DFT results

polar orthorhombic (Pca21) ZrO₂ with Ga on 3.12% of the cation sites and F on 1.56% of the anion sites, zero stress, one Zr₃₁GaO₆₃F SQS supercell, best unconstrained minimum-energy path found for switching 32 f.u. by r2SCAN+rVV10 -> volume per cation site (TS) 33.96 Å^3, calculated band gap E_g (at the transition state) 4.6 eV
dissociation of adsorbed Al(N(CH₃)₂)(acac) into adsorbed Al(N(CH₃)₂) and adsorbed acac on the Al/Ni-terminated NiAl(110) surface, acac: acetylacetonate by rev-vdW-DF2 (remark: this method puts whole depositions too far uphill) -> reaction energy with each species adsorbed separately 1.53 eV
doubly H-occupied O vacancy in amorphous indium zinc oxide (In/Zn = 5/1), site-averaged value by HISS (remark: a learned potential made the glass; not checked against measurements) -> minimum single-hop migration barrier of H among metal sites, q = 0 0.76 eV
amorphous In-Ga-Zn oxide (In:Ga:Zn = 1:4:1), O atom (bonded to 1 In and 2 Ga; 3.12 Å from the defect) at an O vacancy holding one H (charge +1; as H on metal; the missing O was bonded to 3 Ga; nearest metals Ga at 1.8 Å, Ga at 2.3 Å, Ga at 2.8 Å, Ga at 3.0 Å and Ga at 3.1 Å) by LAK on r2SCAN geometries (remark: such values missed their lab check; a learned potential made the glass) -> ¹⁷O C_Q 5.03 MHz
Rb2Au3 [Immm], r2SCAN structure, axes a < b < c by HSE06 + Boltzmann transport with a constant mean free path (remark: not checked against measurements) -> orbital contribution to the transverse MR ratio (3-axis avg., B·λ = 100 T·nm) 1.0 %, orbital contribution to the transverse MR ratio (3-axis avg., B·λ = 1000 T·nm) 24 %, orbital LMR at B × MFP = 100 T nm (mean of three axes) 0.45 %, orbital LMR at B × MFP = 1000 T nm (mean of three axes) 9.1 %
In-Zn-O in the amorphous phase (In:Zn at. ratio 2:1), O atom (of a hydroxyl; neighbours Zn at 2.14 Å (which has 5 O), In at 2.17 Å (6 O), In at 2.22 Å (6 O); H at 0.980 Å; 0.98 Å from the defect) at interstitial H (charge +1; as a hydroxyl; nearest metals In at 2.6 Å, In at 2.6 Å, Zn at 2.7 Å, Zn at 2.8 Å and Zn at 3.0 Å) by LAK ΔSCF on r2SCAN geometries (remark: a learned potential made the glass; includes a lasting rearrangement of the glass; without the cell's charged background, about 0.2 eV higher per unit of positive charge) -> O 1s XPS binding energy shift vs. the mean over O atoms in the defect-free film 2.00 eV
am-Ga₂O₃, O atom (bonded to 3 Ga; 3.84 Å from the defect) at interstitial H (charge -1; as a hydroxyl; nearest metals Ga at 2.4 Å, Ga at 2.7 Å, Ga at 3.6 Å, Ga at 3.7 Å and Ga at 3.7 Å) by DFT-r2SCAN (remark: not checked against measurements; a learned potential made the glass; metals trap two of the electrons, and in HSE06 such forms are almost never as stable as charge +1; without the cell's charged background, about 0.2 eV higher per unit of positive charge; with the core hole its sign may differ) -> initial-state O 1s binding energy relative to the average for oxygen in the defect-free film -0.19 eV, initial-state O 1s core-level binding energy shift relative to the same atom in the defect-free structure 0.04 eV
alpha-Al₂O₃ [R3̄c], H-H pair (Hᵢ–Hᵢ), charge-state-specific ground-state geometry by DFT-HSE06 (remark: not checked against measurements) -> minimum principal component of the elastic dipole tensor for q = 0 (positive = expansive) 5.4 eV, second-largest principal component of the elastic dipole tensor for charge state 0 (positive if the defect expands the lattice) 8.2 eV, P_1 in the 0 charge state (elastic dipole principal values ordered P_1 ≥ P_2 ≥ P_3, positive for dilatation of the crystal) 9.1 eV
H-saturated 4H-SiC(0001̄), reaction SiH2(g) + H* → SiH3* (insertion in a surface bond) at a surface C atom, surface cell area 0.98 nm² by r2SCAN+rVV10 -> length of the newly formed Si-C bond in the product 1.86 angstrom, length of the newly formed Si-H bond in the product 1.49 angstrom
the gas-phase dissociation WOF4(NHMe2) → WF4(NHMe2) + O by PBE0-D3(BJ)//ωB97X-D3(BJ) (remark: not checked against measurements) -> 0 K bond dissociation energy 7.08 eV
TiN (100), bare, reaction C2H5O* + H2O → EtOH + OH* at a full inhibitor layer of ethanol (bound by EtOH → C2H5O* + ½ H2; 6.7 per nm²), 1.78 nm² surface unit cell by r2SCAN+rVV10 (remark: this method missed its lab check on layers' densities and losses; the reference surface relaxed to a lower form) -> E_a from the adsorbed state 0.19 eV, apparent activation energy relative to the separated reactants -0.88 eV, final-state energy with products adsorbed, relative to reactants at infinite separation -0.89 eV, E(separated products) − E(separated reactants) 0.51 eV, desorption energy of the gaseous by-product 1.40 eV
alpha-quartz SiO2 [P3221], Fe on Si's site, charge -2, spin 2, about C2 symmetry, nucleus: O with 1 Si at 1.55 Å and 1 Fe at 1.95 Å, 1.95 Å from the atom with the most spin, mean of 2 alike by r2SCAN on HSE06 geometries (remark: in a test radical the isotropic part was over 25% off the all-electron value) -> isotropic part of the ¹⁷O hyperfine tensor -11.9 MHz, ¹⁷O anisotropic hfi parameter (A∥ − a)/2 -1.32 MHz
wurtzite GaN [P63mc], Os on Ga's site, net spin 0 μB at charge +1 and 1 μB at charge 0 by HSE06 + one-dimensional multiphonon theory (remark: other routes probably dominate; such values missed their lab check badly, and real capture can be far faster) -> direct multiphonon electron capture cross-section at 300 K, charge state +1 4.3e-15 cm², direct multiphonon electron capture cross-section at 150 K, charge state +1 7.1e-15 cm², direct multiphonon electron capture cross-section at 450 K, charge state +1 3.1e-15 cm², direct multiphonon rate coefficient for electron capture at T = 300 K into the defect with initial charge q = +1 1.1e-07 cm³/s, activation energy of the electron capture cross-section near 300 K, charge state +1 -0.02 eV
one Al atom on free-standing pristine monolayer 1H-WSe2, at 4% biaxial tension, at its deepest site by r2SCAN+rVV10 -> perpendicular distance from the mid-plane of the sheet 0.00 angstrom, q_Bader(Al) 1.97 e, Hirshfeld moment on Al 0.01 μ_B, total magnetisation 1 μ_B, nearest-neighbor Al–Se distance 2.38 angstrom, nearest-neighbor Al–W distance 2.49 angstrom
intermediate for In-N bond breaking in aqueous HCl etching of InN (cluster model InCl₂(H₂O)-NH₂), 3 further explicit waters, etchant at 1 mol/L, its parts already together, a path on which the metal first binds the new group; at this point: with the bond whole and a new group other than water on the metal by B3LYP-D4/C-PCM -> length of the In–N bond to the leaving group 2.268 angstrom
clean surface of InGaZnO₄ in the amorphous phase, O atom (bonded to Mo, and to Ga of the surface) of intact adsorbed MoO2Cl2, surface coverage 0.86 nm⁻² by r2SCAN ΔSCF on r2SCAN+rVV10 geometries (remark: its lab check passed, but had no case like this; one small patch, and a learned potential made the glass; partly dissociated, with a bond stretched by over 18%; at best metastable, as a reacted form is lower) -> O 1s core-level shift excluding final-state screening, relative to the same line of the substrate 1.42 eV